First-principles data

formula & symmetry & functional & result \\
\hline
Sr2FeInO5 & Ima2 & r²SCAN+U & D$_{calc}$ 5.32 g/cm3; energy relative to the most stable decomposition products 27 meV atom⁻¹ \\
Pd$_2$PbSn$_3$ & Fmm2, orthorhombic & PBEsol & formation energy -0.34 eV/atom \\
trirutile-type Li2MoF6 & P42/mnm & r²SCAN+U & degree of spin polarisation of a current flowing in the best direction 0.0 %; maximum altermagnetic spin splitting 0.00 eV; average altermagnetic spin splitting 0.000 eV; energy of the lowest non-altermagnetic order relative to the lowest altermagnetic order 0.0 meV per magnetic atom \\
RbMgAlF$_6$ & P4mm, tetragonal & HSE06 & mean atomic volume 14.2 Å3/atom \\